DFT results

1. As2Se3 (C2/m), Mo on As's site, on the 4i site with 6 Se neighbours at a mean 2.68 Å: r2SCAN+rVV10 (remark: this charge state isn't settled) Bader charge of the Mo atom (defect charge +3) 1.37 e, Bader charge of the Mo atom (defect charge +1) 1.29 e, Bader charge of the Mo atom (defect charge 0) 1.21 e, Bader charge of the Mo atom (defect charge -4) 1.06 e
2. h-BN (P6₃/mmc), molybdenum replacing boron (MoB): r2SCAN+rVV10 Bader charge of the Mo atom (defect charge +2) 2.09 e, Bader charge of the Mo atom (defect charge +1) 1.86 e, Bader charge of the Mo atom (defect charge -1) 1.45 e, Bader charge of the Mo atom (defect charge -2) 1.22 e
3. LiNbO3-type LiTaO₃, molybdenum at an interstitial site (Moᵢ): r²SCAN Bader charge of the Mo atom (defect charge 0) 1.14 e
4. sinoite (Si₂ON₂), molybdenum at an interstitial site (Moᵢ): r²SCAN Bader charge of the Mo atom (defect charge -3) -0.22 e